G0W0 from r2SCAN (with r2SCAN's spin-orbit coupling added) run on monoclinic Li2HfSe3 (No. 12) finished: calculated spin-orbit-corrected G0W0 minimum direct gap = 2.49 eV, calculated minimum direct gap minus fundamental gap from G0W0 with spin-orbit coupling = 0.20 eV
r2SCAN meta-GGA run on triclinic Hf7Nb(P2O7)8 (No. 1) finished: E_form = -2.84 eV atom⁻¹
r2SCAN+rVV10 run on trigonal CaAg2Te2 (No. 164), (10-13)-oriented surface (remark: perhaps lowered by a distortion) finished: E_surf = 0.48 J/m²
r2SCAN+rVV10 run on tetragonal NbTe4 (No. 130) finished: magnetic moment = 0.00 μ_B/atom
DFT (PBEsol) run on tetragonal Sc5SiS4 (No. 87), hydrogen at an interstitial site finished: Eb of one added H atom = -0.47 eV, V(host + one H atom) − V(host) = 2.2 Å3, net cell magnetic moment change ΔM for one added H atom = 0.00 μB
r2SCAN meta-GGA run on rhombohedral ScCrO3 (No. 161) finished: G = 98 GPa, tensile modulus = 253 GPa
r2SCAN meta-GGA run on triclinic MoTe7S8O32 (No. 1) finished: density = 4.09 g/cc, formation energy with respect to competing phases = 117 meV atom⁻¹, cohesive energy = 3.93 eV atom⁻¹
r2SCAN+rVV10 run on orthorhombic LaGaSn (No. 63), (041)-oriented surface finished: E_surf = 0.40 J/m²